Calculated properties

Task: estimate the rev-vdW-DF2 result for the transition state for diffusion of N into the Si-terminated NbSi2(10-12) surface (1.0 N atoms/nm², between its most stable site on the surface and that up to 2.15 Å deep).
Answer: max. host atom displacement 0.94 angstrom and host-lattice strain energy 0.98 eV

Q: What does optB86b-vdW on r2SCAN geometries give for Ag diffusion via vacancies in NiSi2 (space group Fm-3m) (from substitutional Ag on the Ni sublattice plus an Ni vacancy, the most stable pair having Ag on an Si site) (remark: not checked against measurements; the host rearranges differently round the pair and the lone vacancy)?
A: The impurity–vacancy binding energy (positive if attractive) is 0.84 eV.